Computed values

## Ti substituting for Al at the Σ5 (310)[001] symmetric tilt grain boundary in CsCl-type RuAl, one solute atom per 0.84 nm²
PBEsol results
remark: not checked against measurements
ΔE_seg for the lowest-energy segregation site, bulk RuAl substitutional reference (negative = attractive): 0.11 eV